[optB88-vdW//rev-vdW-DF2] beta-TiCl3 (P63/mcm) (remark: not checked against measurements; has imaginary modes; open d shells are described poorly without a U): heat of formation at 298 K from solid titanium and Cl₂ gas at 1 bar, with harmonic phonons = -1.864 eV/atom
[rev-vdW-DF2] D022 VAl3 (I4/mmm): enthalpy of formation at 298 K (harmonic approximation) = -0.277 eV/atom
[RPBE//rev-vdW-DF2] CdI2-type vanadium diiodide (P3̄m1, #164) (remark: not checked against measurements; open d shells are described poorly without a U): heat of formation at 298 K from solid vanadium and I2 gas at 1 bar, with harmonic phonons = -0.507 eV/atom
[rev-vdW-DF2] VCl3 (R-3) (remark: not checked against measurements; has imaginary modes; open d shells are described poorly without a U): heat of formation at 298 K from solid vanadium and Cl₂ gas at 1 bar, with harmonic phonons = -1.406 eV/atom
[RPBE//rev-vdW-DF2] monoclinic molybdenum tetrabromide (C2/m, #12) (remark: not checked against measurements; open d shells are described poorly without a U): heat of formation at 298 K from solid molybdenum and Br₂ gas at 1 bar, with harmonic phonons = -0.444 eV/atom
[RPBE//rev-vdW-DF2] orthorhombic Hf₂P (Pnnm, #58) (remark: not checked against measurements): Δ_fH at T = 298 K, harmonic, referenced to Hf(s) + black P = -0.982 eV/atom
[RPBE//rev-vdW-DF2] Ir2Al9 (P21/c): enthalpy of formation at 298 K (harmonic approximation) = -0.509 eV/atom
[optB88-vdW//rev-vdW-DF2] tetragonal tungsten oxytrichloride (P4₂/mnm, #136) (remark: not checked against measurements; has imaginary modes): ΔfH at 298 K (harmonic) from W(s), O₂(g) at 1 bar and Cl₂(g) at 1 bar = -1.479 eV/atom
[optB88-vdW//rev-vdW-DF2] Hf3Si2 (P4/mbm): enthalpy of formation at 298 K (harmonic approximation) = -0.726 eV/atom
[rev-vdW-DF2] V8C7 (P4332) (remark: not checked against measurements): enthalpy of formation at 298 K (harmonic approximation) = -0.632 eV/atom
[RPBE//rev-vdW-DF2] cubic tantalum dihydride (Fm3̄m, #225) (remark: not checked against measurements): heat of formation at 298 K from solid tantalum and H₂ gas at 1 bar, with harmonic phonons = 0.036 eV/atom
[r2SCAN+rVV10//rev-vdW-DF2] ScCl (R-3m) (remark: not checked against measurements; open d shells are described poorly without a U; counts from a magnetic state of an element, which rev-vdW-DF2 finds nonmagnetic): heat of formation at 298 K from solid scandium and Cl₂ gas at 1 bar, with harmonic phonons = -1.734 eV/atom
[rev-vdW-DF2] monoclinic hafnium tetrachloride (P2/c, #13) (remark: not checked against measurements; has imaginary modes): heat of formation at 298 K from solid hafnium and Cl₂ gas at 1 bar, with harmonic phonons = -1.974 eV/atom
[RPBE//rev-vdW-DF2] hexagonal palladium silicide (P6̄2m, #189) (remark: counts from a falsely ferromagnetic state of an element): enthalpy of formation at 298 K (harmonic approximation) = -0.667 eV/atom
[rev-vdW-DF2] orthorhombic Pd₃B (Pnma, #62) (remark: not checked against measurements; counts from a falsely ferromagnetic state of an element): enthalpy of formation at 298 K (harmonic approximation) = -0.269 eV/atom
[RPBE//rev-vdW-DF2] hexagonal pentanickel tetraphosphide (P6₃mc, #186) (remark: not checked against measurements): Δ_fH at T = 298 K, harmonic, referenced to Ni(s) + black P = -0.465 eV/atom